[transition-state theory with Eckart tunneling on PBE0-D3(BJ)//ωB97X-D3(BJ)] protonolysis reaction WBr4F(g) + HF(g) → WBr3F2(g) + HBr(g) (remark: the same calculation in ωB97M-V missed its lab check on rates; strong spin-orbit coupling is left out): log₁₀ of the rate coefficient in cm³ molecule⁻¹ s⁻¹ at 100 °C in the high-pressure limit = -15.0, log₁₀ of the rate coefficient in cm³ molecule⁻¹ s⁻¹ at 200 °C in the high-pressure limit = -14.6, log₁₀ of the rate coefficient in cm³ molecule⁻¹ s⁻¹ at 300 °C in the high-pressure limit = -14.3, log₁₀ of the rate coefficient in cm³ molecule⁻¹ s⁻¹ at 400 °C in the high-pressure limit = -14.0
[transition-state theory with Eckart tunneling on PBE0-D3(BJ)//ωB97X-D3(BJ)] gas-phase protolytic ligand exchange between HfI4 and (CH3)3CNH2 forming Hf((CH3)3CNH)I3 and HI (remark: the same calculation in ωB97M-V missed its lab check on rates): log₁₀ of the rate coefficient in cm³ molecule⁻¹ s⁻¹ at 100 °C in the high-pressure limit = -21.6, log₁₀ of the rate coefficient in cm³ molecule⁻¹ s⁻¹ at 200 °C in the high-pressure limit = -20.2, log₁₀ of the rate coefficient in cm³ molecule⁻¹ s⁻¹ at 300 °C in the high-pressure limit = -19.3, log₁₀ of the rate coefficient in cm³ molecule⁻¹ s⁻¹ at 400 °C in the high-pressure limit = -18.6
[transition-state theory with Eckart tunneling on r2SCAN-D4//ωB97X-D3(BJ)] protonolysis reaction SiF4(g) + (CH3)3CNH2(g) → SiF3NHC(CH3)3(g) + HF(g) (remark: the same calculation in ωB97M-V missed its lab check on rates): log₁₀ of the rate coefficient in cm³ molecule⁻¹ s⁻¹ at 100 °C in the high-pressure limit = -26.0, log₁₀ of the rate coefficient in cm³ molecule⁻¹ s⁻¹ at 200 °C in the high-pressure limit = -23.6, log₁₀ of the rate coefficient in cm³ molecule⁻¹ s⁻¹ at 300 °C in the high-pressure limit = -22.0, log₁₀ of the rate coefficient in cm³ molecule⁻¹ s⁻¹ at 400 °C in the high-pressure limit = -20.8
[transition-state theory with Eckart tunneling on ωB97M-V//ωB97X-D3(BJ) (ωB97X-V for some structures)] protonolysis reaction WHCl4(g) + H2(g) → WH2Cl3(g) + HCl(g) (remark: this method missed its lab check on rates; strong spin-orbit coupling is left out): log₁₀ of the rate coefficient in cm³ molecule⁻¹ s⁻¹ at 100 °C in the high-pressure limit = -24.9, log₁₀ of the rate coefficient in cm³ molecule⁻¹ s⁻¹ at 200 °C in the high-pressure limit = -22.1, log₁₀ of the rate coefficient in cm³ molecule⁻¹ s⁻¹ at 300 °C in the high-pressure limit = -20.4, log₁₀ of the rate coefficient in cm³ molecule⁻¹ s⁻¹ at 400 °C in the high-pressure limit = -19.1
[transition-state theory with Eckart tunneling on r2SCAN-D4//ωB97X-D3(BJ)] protonolysis reaction Ti(CH3O)I3(g) + CH3OH(g) → Ti(CH3O)2I2(g) + HI(g) (remark: the same calculation in ωB97M-V missed its lab check on rates): log₁₀ of the rate coefficient in cm³ molecule⁻¹ s⁻¹ at 100 °C in the high-pressure limit = -14.3, log₁₀ of the rate coefficient in cm³ molecule⁻¹ s⁻¹ at 200 °C in the high-pressure limit = -14.2, log₁₀ of the rate coefficient in cm³ molecule⁻¹ s⁻¹ at 300 °C in the high-pressure limit = -14.2, log₁₀ of the rate coefficient in cm³ molecule⁻¹ s⁻¹ at 400 °C in the high-pressure limit = -14.1
[transition-state theory with Eckart tunneling on ωB97M-V//ωB97X-D3(BJ)] ligand redistribution ReF6(g) + BCl3(g) → ReClF5(g) + BCl2F(g) (remark: not checked against measurements; strong spin-orbit coupling is left out): log₁₀ of the rate coefficient in cm³ molecule⁻¹ s⁻¹ at 100 °C in the high-pressure limit = -26.2, log₁₀ of the rate coefficient in cm³ molecule⁻¹ s⁻¹ at 200 °C in the high-pressure limit = -23.8, log₁₀ of the rate coefficient in cm³ molecule⁻¹ s⁻¹ at 300 °C in the high-pressure limit = -22.2, log₁₀ of the rate coefficient in cm³ molecule⁻¹ s⁻¹ at 400 °C in the high-pressure limit = -21.0
[transition-state theory with Eckart tunneling on PBE0-D3(BJ)//ωB97X-D3(BJ) (ωB97X-V for some structures)] ligand redistribution Co(CH2CHCH2)(CO)3(g) + BCl3(g) → CoCl(CO)3(g) + BCl2CH2CHCH2(g) (remark: not checked against measurements; part of the path wasn't followed, so the barrier may be higher; needs a change of spin, so may be far slower): log10 of the high-pressure-limit rate constant (cm³ molecule⁻¹ s⁻¹) for the singlet pathway at 100 °C = -25.7, log10 of the high-pressure-limit rate constant (cm³ molecule⁻¹ s⁻¹) for the singlet pathway at 200 °C = -23.5, log10 of the high-pressure-limit rate constant (cm³ molecule⁻¹ s⁻¹) for the singlet pathway at 300 °C = -22.1, log10 of the high-pressure-limit rate constant (cm³ molecule⁻¹ s⁻¹) for the singlet pathway at 400 °C = -21.0
[transition-state theory with Eckart tunneling on PBE0-D3(BJ)//ωB97X-D3(BJ)] ligand redistribution GeCl(CH3)3(g) + Al(CH3)3(g) → Ge(CH3)4(g) + Al(CH3)2Cl(g) (remark: not checked against measurements): log₁₀ of the rate coefficient in cm³ molecule⁻¹ s⁻¹ at 100 °C in the high-pressure limit = -24.1, log₁₀ of the rate coefficient in cm³ molecule⁻¹ s⁻¹ at 200 °C in the high-pressure limit = -22.2, log₁₀ of the rate coefficient in cm³ molecule⁻¹ s⁻¹ at 300 °C in the high-pressure limit = -20.9, log₁₀ of the rate coefficient in cm³ molecule⁻¹ s⁻¹ at 400 °C in the high-pressure limit = -20.0
[transition-state theory with Eckart tunneling on r2SCAN-D4//ωB97X-D3(BJ)] Cu(Me-amd)(g) + O(g) → Cu(CH3NC(CH2)NCH3)(g) + OH(g), Me-amd: N,N'-dimethylacetamidinate (remark: not checked against measurements; in ωB97M-V at 300 °C it's limited by collisions, so only an upper bound; overstated, as the saddle lies below the reactants; the pair may be trapped as a complex): log₁₀ of the rate coefficient in cm³ molecule⁻¹ s⁻¹ at 100 °C in the high-pressure limit = -9.2, log₁₀ of the rate coefficient in cm³ molecule⁻¹ s⁻¹ at 200 °C in the high-pressure limit = -9.2, log₁₀ of the rate coefficient in cm³ molecule⁻¹ s⁻¹ at 300 °C in the high-pressure limit = -9.1, log₁₀ of the rate coefficient in cm³ molecule⁻¹ s⁻¹ at 400 °C in the high-pressure limit = -9.1
[transition-state theory with Eckart tunneling on PBE0-D3(BJ)//ωB97X-D3(BJ)] the gas-phase protolysis SiHClI2 + HI → SiHI3 + HCl (remark: the same calculation in ωB97M-V missed its lab check on rates): log₁₀ of the rate coefficient in cm³ molecule⁻¹ s⁻¹ at 100 °C in the high-pressure limit = -34.1, log₁₀ of the rate coefficient in cm³ molecule⁻¹ s⁻¹ at 200 °C in the high-pressure limit = -29.7, log₁₀ of the rate coefficient in cm³ molecule⁻¹ s⁻¹ at 300 °C in the high-pressure limit = -26.8, log₁₀ of the rate coefficient in cm³ molecule⁻¹ s⁻¹ at 400 °C in the high-pressure limit = -24.8
[transition-state theory with Eckart tunneling on ωB97M-V//ωB97X-D3(BJ)] protonolysis reaction HfCl3F(g) + HCl(g) → HfCl4(g) + HF(g) (remark: this method missed its lab check on rates): log₁₀ of the rate coefficient in cm³ molecule⁻¹ s⁻¹ at 100 °C in the high-pressure limit = -16.9, log₁₀ of the rate coefficient in cm³ molecule⁻¹ s⁻¹ at 200 °C in the high-pressure limit = -16.1, log₁₀ of the rate coefficient in cm³ molecule⁻¹ s⁻¹ at 300 °C in the high-pressure limit = -15.6, log₁₀ of the rate coefficient in cm³ molecule⁻¹ s⁻¹ at 400 °C in the high-pressure limit = -15.2
[transition-state theory with Eckart tunneling on PBE0-D3(BJ)//ωB97X-D3(BJ)] gas-phase silylation Ni(acac)2 + SiH2Cl2 → Ni(SiHCl2)(acac) + Hacac, with Hacac as the enol form of acetylacetone, Hacac: acetylacetone (enol), acac: acetylacetonate (remark: not checked against measurements; a ground state's spin is unsure; needs a change of spin, so may be far slower): base-10 logarithm of the bimolecular rate constant in cm³ molecule⁻¹ s⁻¹ for the triplet path at 100 °C in the high-pressure limit = -30.9, base-10 logarithm of the bimolecular rate constant in cm³ molecule⁻¹ s⁻¹ for the triplet path at 200 °C in the high-pressure limit = -27.6, base-10 logarithm of the bimolecular rate constant in cm³ molecule⁻¹ s⁻¹ for the triplet path at 300 °C in the high-pressure limit = -25.5, base-10 logarithm of the bimolecular rate constant in cm³ molecule⁻¹ s⁻¹ for the triplet path at 400 °C in the high-pressure limit = -23.9
[transition-state theory with Eckart tunneling on PBE0-D3(BJ)//ωB97X-D3(BJ)] ligand redistribution TaH3F2(g) + SiH4(g) → TaH4F(g) + SiH3F(g) (remark: not checked against measurements): log₁₀ of the rate coefficient in cm³ molecule⁻¹ s⁻¹ at 100 °C in the high-pressure limit = -26.8, log₁₀ of the rate coefficient in cm³ molecule⁻¹ s⁻¹ at 200 °C in the high-pressure limit = -24.0, log₁₀ of the rate coefficient in cm³ molecule⁻¹ s⁻¹ at 300 °C in the high-pressure limit = -22.2, log₁₀ of the rate coefficient in cm³ molecule⁻¹ s⁻¹ at 400 °C in the high-pressure limit = -20.9
[transition-state theory with Eckart tunneling on PW6B95-D3(BJ)//ωB97X-D3(BJ)] gas-phase ligand exchange TiH(CH3)Cp2 + SiH4 → TiH2Cp2 + SiH3CH3 (remark: not checked against measurements): log₁₀ of the rate coefficient in cm³ molecule⁻¹ s⁻¹ at 100 °C in the high-pressure limit = -22.6, log₁₀ of the rate coefficient in cm³ molecule⁻¹ s⁻¹ at 200 °C in the high-pressure limit = -21.0, log₁₀ of the rate coefficient in cm³ molecule⁻¹ s⁻¹ at 300 °C in the high-pressure limit = -20.0, log₁₀ of the rate coefficient in cm³ molecule⁻¹ s⁻¹ at 400 °C in the high-pressure limit = -19.2
[transition-state theory with Eckart tunneling on CCSD(T)//ωB97X-D3(BJ)] gas-phase addition reaction of MoO2Cl2 with HCOOH giving MoO(HCOO)(OH)Cl2 (remark: not checked against measurements; may be far slower at low pressure; its basis overbinds saddles with such heavy atoms, so the barrier is probably too low): log₁₀ of the rate coefficient in cm³ molecule⁻¹ s⁻¹ at 100 °C in the high-pressure limit = -19.1, log₁₀ of the rate coefficient in cm³ molecule⁻¹ s⁻¹ at 200 °C in the high-pressure limit = -18.2, log₁₀ of the rate coefficient in cm³ molecule⁻¹ s⁻¹ at 300 °C in the high-pressure limit = -17.7, log₁₀ of the rate coefficient in cm³ molecule⁻¹ s⁻¹ at 400 °C in the high-pressure limit = -17.2
[transition-state theory with Eckart tunneling on ωB97M-V//ωB97X-D3(BJ)] ligand redistribution Ga(CH3)3(g) + SiCl(CH3)3(g) → Ga(CH3)2Cl(g) + Si(CH3)4(g) (remark: not checked against measurements): log₁₀ of the rate coefficient in cm³ molecule⁻¹ s⁻¹ at 100 °C in the high-pressure limit = -33.6, log₁₀ of the rate coefficient in cm³ molecule⁻¹ s⁻¹ at 200 °C in the high-pressure limit = -29.7, log₁₀ of the rate coefficient in cm³ molecule⁻¹ s⁻¹ at 300 °C in the high-pressure limit = -27.1, log₁₀ of the rate coefficient in cm³ molecule⁻¹ s⁻¹ at 400 °C in the high-pressure limit = -25.3
[transition-state theory with Eckart tunneling on r2SCAN-D4//ωB97X-D3(BJ)] the gas-phase protolysis InCp + HCl → InCl + CpH (remark: the same calculation in ωB97M-V missed its lab check on rates): log₁₀ of the rate coefficient in cm³ molecule⁻¹ s⁻¹ at 100 °C in the high-pressure limit = -15.6, log₁₀ of the rate coefficient in cm³ molecule⁻¹ s⁻¹ at 200 °C in the high-pressure limit = -15.0, log₁₀ of the rate coefficient in cm³ molecule⁻¹ s⁻¹ at 300 °C in the high-pressure limit = -14.6, log₁₀ of the rate coefficient in cm³ molecule⁻¹ s⁻¹ at 400 °C in the high-pressure limit = -14.2
[transition-state theory with Eckart tunneling on PBE0-D3(BJ)//ωB97X-D3(BJ)] the gas-phase ligand exchange WBr5 + SiCl4 → WBr4Cl + SiBrCl3 (remark: not checked against measurements; strong spin-orbit coupling is left out): log₁₀ of the rate coefficient in cm³ molecule⁻¹ s⁻¹ at 100 °C in the high-pressure limit = -27.1, log₁₀ of the rate coefficient in cm³ molecule⁻¹ s⁻¹ at 200 °C in the high-pressure limit = -24.7, log₁₀ of the rate coefficient in cm³ molecule⁻¹ s⁻¹ at 300 °C in the high-pressure limit = -23.1, log₁₀ of the rate coefficient in cm³ molecule⁻¹ s⁻¹ at 400 °C in the high-pressure limit = -22.0
[transition-state theory with Eckart tunneling on ωB97M-V//ωB97X-D3(BJ)] gas-phase abstraction Pt(CH3)2(cod) + Br → Pt(cyclo[CH2CH2CHCHCH2CHCHCH])(CH3)2 + HBr, cod: 1,5-cyclooctadiene (remark: not checked against measurements): log₁₀ of the rate coefficient in cm³ molecule⁻¹ s⁻¹ at 100 °C in the high-pressure limit = -13.3, log₁₀ of the rate coefficient in cm³ molecule⁻¹ s⁻¹ at 200 °C in the high-pressure limit = -13.0, log₁₀ of the rate coefficient in cm³ molecule⁻¹ s⁻¹ at 300 °C in the high-pressure limit = -12.8, log₁₀ of the rate coefficient in cm³ molecule⁻¹ s⁻¹ at 400 °C in the high-pressure limit = -12.6
[transition-state theory with Eckart tunneling on r2SCAN-D4//ωB97X-D3(BJ)] gas-phase abstraction Ru(EtCp)2 + F → Ru(cyclo[C(CHCH3)CHCHCHCH])(EtCp) + HF (remark: not checked against measurements; in ωB97M-V at 300 °C it's limited by collisions, so only an upper bound; overstated, as the saddle lies below the reactants; another path may be far faster): log₁₀ of the rate coefficient in cm³ molecule⁻¹ s⁻¹ at 100 °C in the high-pressure limit = -9.3, log₁₀ of the rate coefficient in cm³ molecule⁻¹ s⁻¹ at 200 °C in the high-pressure limit = -9.2, log₁₀ of the rate coefficient in cm³ molecule⁻¹ s⁻¹ at 300 °C in the high-pressure limit = -9.2, log₁₀ of the rate coefficient in cm³ molecule⁻¹ s⁻¹ at 400 °C in the high-pressure limit = -9.2
[transition-state theory with Eckart tunneling on ωB97M-V//ωB97X-D3(BJ)] gas-phase reaction Hf(MeCp)2(CH3)2 + Si(O)(OSiH3)2 → Hf(OSi(OSiH3)2(cyclo[C(CH3)CHCHCHCH]))(MeCp)(CH3)2, second reactant: a molecular model of a silanone, which is an Si=O; surface modeled: silica (remark: not checked against measurements; a lower saddle may exist): log₁₀ of the rate coefficient in cm³ molecule⁻¹ s⁻¹ at 100 °C in the high-pressure limit = -20.7, log₁₀ of the rate coefficient in cm³ molecule⁻¹ s⁻¹ at 200 °C in the high-pressure limit = -20.1, log₁₀ of the rate coefficient in cm³ molecule⁻¹ s⁻¹ at 300 °C in the high-pressure limit = -19.7, log₁₀ of the rate coefficient in cm³ molecule⁻¹ s⁻¹ at 400 °C in the high-pressure limit = -19.4
[transition-state theory with Eckart tunneling on PBE0-D3(BJ)//ωB97X-D3(BJ)] gas-phase protolytic ligand exchange between TiF4 and CH3C(O)OH forming Ti(CH3C(O)O)F3 and HF (remark: the same calculation in ωB97M-V missed its lab check on rates): log₁₀ of the rate coefficient in cm³ molecule⁻¹ s⁻¹ at 100 °C in the high-pressure limit = -17.6, log₁₀ of the rate coefficient in cm³ molecule⁻¹ s⁻¹ at 200 °C in the high-pressure limit = -16.8, log₁₀ of the rate coefficient in cm³ molecule⁻¹ s⁻¹ at 300 °C in the high-pressure limit = -16.3, log₁₀ of the rate coefficient in cm³ molecule⁻¹ s⁻¹ at 400 °C in the high-pressure limit = -16.0
[transition-state theory with Eckart tunneling on PBE0-D3(BJ)//ωB97X-D3(BJ)] protonolysis reaction SiH3N(CH3)2(g) + H2O2(g) → SiH3OOH(g) + HN(CH3)2(g) (remark: the same calculation in ωB97M-V missed its lab check on rates): log₁₀ of the rate coefficient in cm³ molecule⁻¹ s⁻¹ at 100 °C in the high-pressure limit = -19.9, log₁₀ of the rate coefficient in cm³ molecule⁻¹ s⁻¹ at 200 °C in the high-pressure limit = -18.7, log₁₀ of the rate coefficient in cm³ molecule⁻¹ s⁻¹ at 300 °C in the high-pressure limit = -18.0, log₁₀ of the rate coefficient in cm³ molecule⁻¹ s⁻¹ at 400 °C in the high-pressure limit = -17.4
[transition-state theory with Eckart tunneling on ωB97M-V//ωB97X-D3(BJ)] gas-phase protolytic ligand exchange between MoBr4 and (CH3)2NNH2 forming Mo(CH3N(CH3)NH)Br3 and HBr (remark: this method missed its lab check on rates; overstated, as the saddle lies below the reactants): log₁₀ of the rate coefficient in cm³ molecule⁻¹ s⁻¹ at 100 °C in the high-pressure limit = -12.7, log₁₀ of the rate coefficient in cm³ molecule⁻¹ s⁻¹ at 200 °C in the high-pressure limit = -13.2, log₁₀ of the rate coefficient in cm³ molecule⁻¹ s⁻¹ at 300 °C in the high-pressure limit = -13.4, log₁₀ of the rate coefficient in cm³ molecule⁻¹ s⁻¹ at 400 °C in the high-pressure limit = -13.6